Simulation summary

Q: What does r2SCAN, against HSE06's band edges give for hydrogen at an interstitial site (H_i) in monoclinic Cu3Cd2Zn2Al3Te8Se2 (space group C2)?
A: The EC − ED is 1.08 eV, the energy separation between the deepest defect level and the nearest band edge is 0.77 eV, the EA − EV is 0.77 eV and the formation energy of interstitial H⁺ with the Fermi level at the valence band maximum is 0.93 eV.

Task: estimate the r2SCAN+rVV10 result for the (001) surface of CuBeGaSe3 (space group P21).
Answer: E_surf 0.54 J/m²